Calculated properties

1. ordered In0.125Ga0.375Al0.5N (R3m, no. 160): DFT (r2SCAN) formation energy -1.01 eV/atom
2. V6RuPd (Pm-3): DFT-PBEsol formation energy -0.22 eV/atom
3. TlPbTeI (R3m, no. 160): DFT-PBEsol elastic constant C13 21.12 GPa, elastic constant C33 42.46 GPa, elastic constant C44 15.60 GPa, Poisson's ratio (Hill average) 0.319, longitudinal speed of sound in a polycrystal 2.334 km/s, transverse speed of sound in a polycrystal 1.202 km/s
4. Ti4Rh (R-3m, no. 166): DFT-PBEsol lowest optical phonon at the zone centre (negative if imaginary) 165.2 cm⁻¹, resistivity from phonons at 300 K (in the basal plane) 50.31 μΩ cm, resistivity from phonons at 300 K (along c) 59.43 μΩ cm, electron-phonon coupling constant λ 0.643, electrons' mean free path at 300 K 2.548 nm